Simulation summary

film of Al (100) on InPS4 (100)
functional: r2SCAN+rVV10 with HSE06 band edges
remark: this method failed a lab check: a barrier's change between two metals on one substrate
n-type barrier height: 1.43 eV
p-type barrier height: 2.04 eV

film of ScSe (100) on GdGaO3 (001)
functional: r2SCAN+rVV10 with HSE06 band edges
remark: this method failed a lab check: a barrier's change between two metals on one substrate; 4f levels left out
n-type barrier height: 1.73 eV
p-type barrier height: 4.10 eV

film of amorphous Ge0.5Nb0.5O1.93N0.21 on 4H-SiC
functional: r2SCAN with hybrid band edges
remark: a learned potential made the glass; this method failed a lab check: barrier for electrons
conduction-edge offset (Ge0.5Nb0.5O1.93N0.21 minus 4H-SiC): 0.173 eV

monolayer WS2 on Au(100)
functional: r2SCAN+rVV10 with HSE06 band edges
remark: this method failed a lab check: a barrier's change between two contacts, against spectra
n-type barrier height: 0.843 eV
p-type barrier height: 1.22 eV

Immm V3B4(001) on R-3m Ba3As2O8(0001)
functional: r2SCAN+rVV10 with HSE06 band edges
remark: this method failed a lab check: a barrier's change between two metals on one substrate
n-type barrier height: 0.364 eV
p-type barrier height: 5.91 eV

film of TmAu (110) on As2Se3 (010)
functional: r2SCAN+rVV10 with HSE06 band edges
remark: this method failed a lab check: a barrier's change between two metals on one substrate; 4f levels left out
n-type barrier height: 1.16 eV
p-type barrier height: 0.807 eV

film of Au (110) on YScO3 (001)
functional: r2SCAN+rVV10 with HSE06 band edges
remark: this method failed a lab check: a barrier's change between two metals on one substrate
n-type barrier height: 4.25 eV
p-type barrier height: 2.06 eV

film of Pd (100) on ε-GaSe (0001)
functional: r2SCAN+rVV10 with HSE06 band edges
remark: this method failed a lab check: a barrier's change between two metals on one substrate
n-type barrier height: 0.909 eV
p-type barrier height: 0.872 eV

film of monoclinic MoO2 (10-1) on BaCO3 (001), lattice match 2
functional: r2SCAN+rVV10 with HSE06 band edges
remark: this method failed a lab check: a barrier's change between two metals on one substrate
n-type barrier height: 5.24 eV
p-type barrier height: 1.03 eV

film of Al (100) on LiC (011), lattice match 4
functional: r2SCAN+rVV10 with HSE06 band edges
remark: this method failed a lab check: a barrier's change between two metals on one substrate
n-type barrier height: 0.834 eV
p-type barrier height: 3.81 eV

Fd-3m LaRu2(110) on F-43m InAs(110)
functional: r2SCAN+rVV10 with HSE06 band edges
remark: this method failed a lab check: a barrier's change between two metals on one substrate
n-type barrier height: -0.312 eV
p-type barrier height: 0.603 eV

film of Ag (111) on NdAlO3 (11-20)
functional: r2SCAN+rVV10 with HSE06 band edges
remark: this method failed a lab check: a barrier's change between two metals on one substrate; 4f levels left out
n-type barrier height: 1.75 eV
p-type barrier height: 3.93 eV

Pm-3m FeNi3(100) on P41212 SiO2(001)
functional: r2SCAN+rVV10 with HSE06 band edges
remark: this method failed a lab check: a barrier's change between two metals on one substrate
n-type barrier height: 3.29 eV
p-type barrier height: 4.26 eV

Tl (0001)/YAlO3 (001)
functional: r2SCAN+rVV10 with HSE06 band edges
n-type barrier height: 3.23 eV

TiN (001)/CaF2 (110)
functional: r2SCAN+rVV10 with HSE06 band edges
n-type barrier height: 2.50 eV

film of Pd13Te3 (100) on BeTe (100)
functional: r2SCAN+rVV10 with HSE06 band edges
remark: this method failed a lab check: a barrier's change between two metals on one substrate
n-type barrier height: 1.61 eV
p-type barrier height: 0.779 eV